DFT results

Formula	Case	Method	Bader charge of N (ground state) [e]
wurtzite ZnO	pair made of a N atom occupying an O lattice site and an O vacancy defect, charge +1, atom: N with 4 Zn at 1.86 to 1.93 Å, part of the defect	r2SCAN meta-GGA	-1.46